Compound; Symmetry; Method; Remark; SiC–SiGe mixing energy (F-43m endmembers as reference) [meV/atom]
Si2GeC; P-4m2, no. 115; PET-MAD-S 1.6 (machine-learned potential); doubtful: the cell and its end members may not have kept one structure; 436.5
Si4GeC3; P-43m, no. 215; MACE-MPA-0 (machine-learned potential); -; 354.6